Computed values

With TM, we obtain for a neutral Te vacancy (V_{Te}) in CdMg2TeO6 (R3, rhombohedral) (supercell size: 40 atoms, reference: pure elements) (remark: doubtful: it includes the strain energy of another functional's geometry) an energy of formation of 12.23 eV. Calculations on a neutral Sb vacancy (V_{Sb}) (site 5 of 6) in Al4GaInSb6 (P1, triclinic) (supercell size: 24 atoms, reference: pure elements) with LDA (remark: doubtful: it includes the strain energy of another functional's geometry) yield an energy of formation of 3.20 eV.